We ran rigid-ion Morse (force field) on ilmenite MgSnO₃ (at 5 GPa) and found that its enthalpy with the R32 phase taken as zero is 20.19 meV/atom.
We ran r2SCAN on NaZn₂BO₃F₂ [R-3c, #167] (at 5 GPa) and found that its enthalpy with the R32 phase taken as zero is 0.040 meV/atom.